Computed values

Sc3CoAl3Sn2 (P-62m) by PBEsol (remark: without LO-TO splitting) => highest zone-center phonon frequency 373 cm-1
Hf2CSe (P63/mmc) by PET-MAD-S 1.6 (machine-learned potential) (remark: without LO-TO splitting) => highest zone-center phonon frequency 580 cm-1
BaCa2Au2 (Cmc21) by PET-MAD-S 1.6 (machine-learned potential) (remark: without LO-TO splitting) => highest zone-center phonon frequency 204 cm-1
Ca3MgIn4 (P4/mmm) by MACE-MPA-0 (machine-learned potential) (remark: without LO-TO splitting) => highest zone-center phonon frequency 156 cm-1
Tl2Pb2Se3 (C2/m) by PBEsol (remark: without LO-TO splitting) => highest zone-center phonon frequency 152 cm-1
MoFeRhNi (I-4m2) by PBEsol (remark: without LO-TO splitting) => highest zone-center phonon frequency 261 cm-1
LaCoBN (P4/nmm) by MACE-MPA-0 (machine-learned potential) (remark: without LO-TO splitting) => highest zone-center phonon frequency 837 cm-1
SrPtTeO6 (P312) by PBEsol (remark: without LO-TO splitting) => highest zone-center phonon frequency 657 cm-1
Rh2AgGa2 (P4/mbm) by PET-MAD-S 1.6 (machine-learned potential) (remark: without LO-TO splitting) => highest zone-center phonon frequency 269 cm-1
BaCu2Si (P63/mmc) by MACE-MPA-0 (machine-learned potential) (remark: without LO-TO splitting) => highest zone-center phonon frequency 281 cm-1
Ba2IrO3 (Immm) by PBEsol (remark: without LO-TO splitting) => highest zone-center phonon frequency 730 cm-1
Hf3NiGe2 (Pnma) by MACE-MPA-0 (machine-learned potential) (remark: without LO-TO splitting) => highest zone-center phonon frequency 265 cm-1
V2Fe3Si (P63/mmc) by PBEsol (remark: without LO-TO splitting) => highest zone-center phonon frequency 530 cm-1
BaMg2AgSi (I4mm) by PBEsol (remark: without LO-TO splitting) => highest zone-center phonon frequency 282 cm-1
BaFeRhAs2 (I-4m2) by SevenNet-0 (machine-learned potential) (remark: without LO-TO splitting) => highest zone-center phonon frequency 212 cm-1
GaAl2AsSb2 (Cm) by N12 (remark: without LO-TO splitting) => highest zone-center phonon frequency 346 cm-1
ZrSn3S7Se (Pm) by rVV10 (remark: without LO-TO splitting) => highest zone-center phonon frequency 314 cm-1
Ga2Ti2O7 (P21/c) by PBEsol (remark: without LO-TO splitting) => highest zone-center phonon frequency 994 cm-1
TiCuAl2 (R-3m) by EAM (force field) (remark: without LO-TO splitting) => highest zone-center phonon frequency 294 cm-1
YPtNi (P-62m) by PET-OMat-S (machine-learned potential) (remark: without LO-TO splitting) => highest zone-center phonon frequency 257 cm-1
MgNi5P2 (Immm) by SevenNet-0 (machine-learned potential) (remark: without LO-TO splitting) => highest zone-center phonon frequency 384 cm-1
HfSnGe2O8 (Imm2) by PBEsol (remark: without LO-TO splitting) => highest zone-center phonon frequency 820 cm-1
SrZn2AlSi (I4mm) by PBEsol (remark: without LO-TO splitting) => highest zone-center phonon frequency 374 cm-1
Zr2MoGe6 (C222) by PET-OMAD-S (machine-learned potential) (remark: without LO-TO splitting) => highest zone-center phonon frequency 260 cm-1